Computed values

formula, space group, case, functional, remark, result
amorphous SiO2 with 4.1 OH per 100 Å² of surface, -, "butanal adsorbed, 1.45 nm² cell", transition-state theory on ωB97M-V//r2SCAN+rVV10, not checked against measurements; one patch of a glass that a learned potential made; the slab has a lower form, "Arrhenius E_des for intact molecular desorption at 250 °C 1.08 eV; 150 °C rate constant for desorption as the intact molecule, as log10(k/s⁻¹) 5.1; 250 °C rate constant for desorption as the intact molecule, as log10(k/s⁻¹) 7.6; 350 °C rate constant for desorption as the intact molecule, as log10(k/s⁻¹) 9.2; 450 °C rate constant for desorption as the intact molecule, as log10(k/s⁻¹) 10.4"
InGaZnO4, "P2/m, no. 10", "point defect V_In, Ga and Zn ordered in rows, charge -1, spin 1, on the In site with 6 O at a mean 2.19 Å, about C2h symmetry, nucleus: Ga with 5 O at 1.86 to 2.21 Å, 3.97 Å from the atom with the most spin, mean of 4 alike", PBEsol on HSE06 geometries, this charge is never the stable one; the isotropic part lacks core polarization, isotropic hf interaction constant a of ⁶⁹Ga -6.07 MHz; ⁶⁹Ga anisotropic hyperfine parameter b (A∥ = a + 2b) 0.20 MHz
Si, -, "He hopping between interstitial positions, path: the lowest for long-range travel, charge 0", HSE06, the same calculation in r2SCAN missed its lab check, "lowest principal value of the migration dipole tensor, P_saddle − ⟨P_ground⟩ with the ground state averaged over its orientations (positive when it dilates the lattice) -2.8 eV; middle eigenvalue of ΔP = P_saddle − ⟨P_ground state⟩, with ⟨ ⟩ the average over orientations (positive for lattice expansion) 3.2 eV; max. principal value of the migration dipole tensor, transition state minus orientational average of the ground state (> 0 for expansion) 3.2 eV"
T-phase (P42/nmc) HfO2 (101) film with 2 layers of metal ions and vacuum on both sides, -, "indexed on a 3.6 × 3.6 × 5.2 Å cell, bare", r2SCAN+rVV10, not checked against measurements, "cation interlayer distance d_1,2, counted from the surface and averaged over the two sides of the slab 2.816 Å"
vapor-phase elimination of atomic Br from GeFBr to give GeF, -, -, CCSD(T)//ωB97X-D3(BJ), not checked against measurements, bond dissociation energy (BDE) at 0 K 3.56 eV
the reaction Rh(Me-amd)(CO)2* + O* → Rh(CH3NC(CH3)NCH2)(CO)2* + OH* on Rh(111), -, "Me-amd: N,N'-dimethylacetamidinate", RPBE//rev-vdW-DF2, -, ΔE‡ from the separately adsorbed reactants 1.35 eV
CHCHCCHCHO adsorbed on Ru(0001), -, -, rev-vdW-DF2, -, shortest C–Ru bond length between adsorbate and surface 2.05 Å; shortest H–Ru bond length between adsorbate and surface 1.88 Å; shortest O–Ru bond length between adsorbate and surface 2.12 Å; longest intra-adsorbate C-C bond length 1.45 Å; d(C–H) in the adsorbate 1.20 Å; d(C–O) in the adsorbate 1.31 Å
"free-standing α-Ga2O3(11-20) slab (corundum, R-3c) with 2 cation layers", -, "indexed on a 5.0 × 5.0 × 13.4 Å cell, bare", r2SCAN+rVV10, not checked against measurements; it may have no barrier to the lower form; only metastable, "effective coordination number in cation layer 1 from the surface, averaged over both faces 4.5"
reaction Mo((CH3)3CN)2(N(CH3)2)2* → Mo(CH3C(CH2)(CH3)N)((CH3)3CN)(N(CH3)2)2* + H* on Mo(110) precovered with 24.0 B per nm², -, 1.75 nm² cell, harmonic transition-state theory on r2SCAN+rVV10//rev-vdW-DF2, "the same calculation in rev-vdW-DF2 missed its lab check on clean surfaces' barriers; the search may have missed a lower arrangement of the layer; may be too fast, as any rise to the separated fragments isn't counted", "200 °C forward rate constant, log10(k/s⁻¹) -3.9; 300 °C forward rate constant, log10(k/s⁻¹) -1.1; 400 °C forward rate constant, log10(k/s⁻¹) 0.9; log10 of the probability of reaction per surface impingement from the gas at 300 °C 0.0"
"F/NH-terminated amorphous Si3N4 (4.3 F nm⁻², 4.3 NH nm⁻²)", -, "reaction Ru(tmm)(CO)3 → RuC7H6O3* (in which the surface's Si-N bond parts; Ru(tmm)(CO)3 = tricarbonyl(trimethylenemethane)ruthenium), 1.16 nm² cell, gas at 10 Pa", transition-state theory on r2SCAN+rVV10, "this method missed its lab check on sticking probabilities; its edge-sharing tetrahedra may be unusually reactive; one patch of a glass that a learned potential made; the product can fall back, so it assumes a further step that takes 1 s; the slab has a lower form; with estimated vibrations", "lg(r_net / s⁻¹) per site, competing pathways excluded, T = 150 °C -17.0; lg(r_net / s⁻¹) per site, competing pathways excluded, T = 250 °C -13.9; lg(r_net / s⁻¹) per site, competing pathways excluded, T = 350 °C -12.7; lg(r_net / s⁻¹) per site, competing pathways excluded, T = 450 °C -12.8"